{"compound": "C54 TiSi2(100) slab", "system": "5.9 Å film", "method": "GGA-PBE", "remark": "doubtful: it includes the strain energy of another functional's geometry", "γ_surf [J/m^2]": 2.10}
{"compound": "B1 Co1(010) slab", "space_group": "Cmcm, #63", "system": "14.3 Å film", "method": "SevenNet-l3i5 (machine-learned potential)", "γ_surf [J/m^2]": 2.30}
{"compound": "MgO", "space_group": "Fm-3m", "system": "(110) surface, 13.4 Å film", "method": "LDA", "γ_surf [J/m^2]": 2.72, "measured": "MgO (Fm-3m): mean surface energy = 1 J/m² (298 K)"}
{"compound": "BaSrPt2Sb6", "space_group": "Amm2", "system": "(110) surface, 5.3 Å film", "method": "MACE-MPA-0 (machine-learned potential)", "γ_surf [J/m^2]": 0.24}